Compound	System	Functional	Remark	Result
aqueous reaction between the NH2O⁻ anion and SiF3-H that breaks the Si–H bond	3 extra explicit H2O, [etchant] = 1 M, associative pathway	ωB97M-V/SMD//B3LYP-D4	this method missed its lab check	Gibbs energy of the fourth transition state relative to the separated reactants (Si-H breaks and H transfer, 25 °C) -37.4 kJ/mol; Gibbs energy of the product complex relative to the separated reactants (25 °C) -156.3 kJ/mol
NH3-promoted Si–N hydrolysis of the silicon nitride model cluster Si(NHSiH3)2(NH2)-NHSiH3 in water	3 extra explicit H2O, [etchant] = 1 M, associative pathway	ωB97M-V/C-PCM//B3LYP-D4	this method missed its lab check; in ωB97M-V/SMD it lies below a neighboring minimum, so is no barrier from that side	Gibbs energy of the fourth transition state relative to the separated reactants (H transfer, 25 °C) 67.4 kJ/mol